Simulation summary

Compound & Symmetry & Case & Method & Remark & Result \\
\hline
Pd2Au3CuSn6 & P-3m1 & (10-10) surface, 10.9 Å film & HSE06 & doubtful: it includes the strain energy of another functional's geometry & surface energy σ 0.80 J m-2 \\
Ge$_{3}$Si & P3, no. 143 & neutral missing silicon atom (v$_\text{Si}$) (site 3 of 3), 72-atom cell, Ge-rich growth conditions & AM05 & doubtful: it includes the strain energy of another functional's geometry & defect formation energy 2.03 eV \\